Q: What does GGA-PBEsol give for orthorhombic GaIn5As3Sb3 [Pmm2]?
A: The E_form is -0.1 eV per atom.